Compound & Space group & Case & Theory & Remark & Result \\
\hline
alpha-quartz silica & #154 & Zr-Zr pair (Zr_Si–Zr_Si), charge -1, spin 1/2, about C1 symmetry, nucleus: Zr with 4 O at 1.93 to 1.97 Å, part of the defect, 3.06 Å from the atom with the most spin & HSE06 & hardly checked against measurements for such a metal; a lower, rearranged state exists; much of the isotropic part may be the PAW potential's error; the isotropic part is numerically unsure by about 3 MHz; the orbital term is left out, and may be large; the isotropic part lacks core polarization & principal ⁹¹Zr hyperfine value (smallest in size) -65.6 MHz; principal ⁹¹Zr hyperfine value (middle in size) -75.8 MHz; principal ⁹¹Zr hyperfine value (largest in size) -116 MHz \\
amorphous Ga2O3 & - & O atom (bonded to 4 Ga; 3.53 Å from the defect) at an O vacancy holding one H (charge +1; as H on metal; the missing O was bonded to 3 Ga; nearest metals Ga at 1.9 Å, Ga at 2.1 Å, Ga at 2.1 Å, Ga at 3.0 Å and Ga at 3.2 Å) & r²SCAN & not checked against measurements; a learned potential made the glass; without the cell's charged background, about 0.2 eV higher per unit of positive charge; with the core hole its sign may differ & initial-state O 1s binding-energy shift (relative to its element's mean in the defect-free film) 0.29 eV; initial-state O 1s binding-energy shift (relative to the same atom without the defect) 0.07 eV \\
CH2OH adsorbed on the Ru(0001) surface with 2.5 preadsorbed acetylacetonate ligands per nm² & - & 1.59 nm² cell, acac: acetylacetonate & rev-vdW-DF2 & - & shortest bond from adsorbate C to surface Ru 2.15 Å; shortest bond from adsorbate O to surface Ru 2.22 Å; longest C-H bond length within the adsorbate 1.14 Å; C-O bond length within the adsorbate 1.45 Å; O-H bond length within the adsorbate 1.04 Å \\
(V_O + N) near the interface of amorphous SiO2 with overlying monoclinic HfO2(001) & - & m-HfO2 side of interface 2, defect-interface separation 0.8 Å & HISS & one site in one model; a lower state of another sort isn't counted; not checked against measurements & passivation reaction energy (negative if exothermic) exchanging atoms with N2 molecules (Fermi level at mid-gap of monoclinic HfO2) 1.62 eV; passivation reaction energy (negative if exothermic) from NH3, releasing 3/2 H2 (Fermi level at mid-gap of monoclinic HfO2) 2.85 eV \\
baddeleyite (zirconia) & - & vacancy-Sr pair (V_O–Sr_Zr), charge -1, spin 1/2, on the O site with 3 Zr at a mean 2.09 Å, about C1 symmetry, nucleus: Zr with 7 O at 2.04 to 2.29 Å, 3.53 Å from the atom with the most spin & PBEsol on HSE06 geometries & hardly checked against measurements for such a metal; much of the isotropic part may be the PAW potential's error; the isotropic part is numerically unsure by about 3 MHz; the orbital term is left out, and may be large; the isotropic part lacks core polarization & isotropic ⁹¹Zr hyperfine coupling a -10.6 MHz \\
ordered Mg0.5Zn0.5O & #26 & B-for-Zn substitution, atomically ordered alloy & r2SCAN with HSE06 band edges & this method missed its lab check & highest stable charge 1 e; lowest stable charge 0.00 e \\
Co (cobalt) & #225 & pure shear stress on the (111) plane in the [-1-12] direction & PBEsol & - & true shear stress (at 1.4% shear strain) 1.31 GPa; true shear stress (at 3.5% shear strain) 3.37 GPa; true shear stress (at 7% shear strain) 6.80 GPa; true shear stress (at 10.5% shear strain) 10.3 GPa; true shear stress (at 14% shear strain) 14.0 GPa \\
ferroelectric orthorhombic hafnium oxide & - & H-Ti pair (H_i–Ti_Hf), charge 0, spin 1/2, about C1 symmetry, nucleus: Ti with 7 O at 2.08 to 2.34 Å and 1 H at 2.30 Å, part of the defect and with the most spin & HSE06 & transition-metal guests' couplings missed their lab check; the electron may be partly the host's own; the orbital term is left out, and may be large & axial ⁴⁷Ti hyperfine coupling b (A∥ = a + 2b) 17.4 MHz \\
Mo(110) with no preadsorbed species & - & band of the in-plane vibration of H bonded to three Mo (mixed with the up-and-down vibration of H bonded to three Mo; the higher in wavenumber of 2 such; one mode per cell) at the reacting site after the step H2O → OH* + H* (H2O dissociates at a bond to H), 1.1 nm² surface cell & rev-vdW-DF2 & not checked against measurements; the product may have lower forms & infrared intensity (per cell, field normal to the surface) 0.2 km/mol \\
Si3H8* → SiH3SiH2SiH2* + H* on Si-terminated IrSi(011) (b < a < c) with 5.1 F nm⁻² preadsorbed & - & supercell area of 1.57 nm² & rev-vdW-DF2 & this method missed its lab check on clean surfaces' barriers; an adsorbed state may be short-lived; it may split as it lands & activation barrier from the adsorbed reactant 0.17 eV \\
aqueous cleavage of the Si-O bond of Si(C(CH3)3)(CH3)2-OSiH3 (a cluster model of a silylated oxide or low-k film) by HF & - & adduct-free direct pathway, 1 M etchant, 3 added explicit waters & PBE0-D3(BJ)/SMD//B3LYP-D4 & this method missed its lab check; the change with temperature is unreliable & log10 of the Eyring rate per bond in s⁻¹ (80 °C, 1 mol/L of etchant) -7.1 \\
AlN(0001) with NH3 on one quarter of the topmost Al atoms and NH2 on all the others & - & band of the Al-N stretch of NH3 bonded to Al (mixed with the motion of the slab's own bonds; wag of NH2 bonded to Al; 5 modes per cell), 1.0 nm² surface cell & PBEsol & the slab has an unscreened polarization field & harmonic wavenumber (intensity-weighted mean) 581 cm-1 \\
wurtzite AlN with 16.7% Zn and 16.7% Ti on the cation sublattice & - & (0001)-oriented film at -1% biaxial strain, single Al32Zn8Ti8N48 special quasirandom structure, lowest unconstrained polarization-switching path found for 48 formula units & r2SCAN+rVV10 & - & volume per cation site (at the transition state) 21.76 Å³; c/a ratio (at the transition state) 1.636; calculated band gap (at the transition state) 1.21 eV \\
wurtzite ZnS with Mg on 25% of the cation sites & - & stress-free, one quasi-random Zn36Mg12S48 cell, lowest unconstrained path found for polarization reversal in 48 formula units & r²SCAN & not checked against measurements & switching barrier 70.5 meV per formula unit \\
In-Ga-Zn oxide (amorphous, 1:2:1 metal atomic ratio) & - & O atom (bonded to 2 Ga and 1 Zn at 1.82 to 1.97 Å), defect-free quenched configuration #6 & HSE06 on r2SCAN geometries & such values missed their lab check; a learned potential made the glass & quadrupole coupling C_Q of ¹⁷O -4.29 MHz \\
Si(100)-(2×1), with one F on each dimer atom & - & C atom (in C6H18N3Ti; bonded to 3 H and N; one of 6 alike) of reacted Ti(NMe2)4 (split into C6H18FN3Ti (with F from the slab, with no bond to the surface) and C2H6N (on Si)), coverage 0.85 per nm² & r2SCAN on r2SCAN+rVV10 geometries & other products may be lower & Bader charge of C (ground state) 0.54 e; Bader charge of C (with the core hole, counting its charge) -0.70 e; adsorbate's gain of Bader electrons with the core hole (which overstates the charge transfer) 0.11; range of the initial-state C 1s shifts over the like atoms (highest less lowest) 0.23 eV \\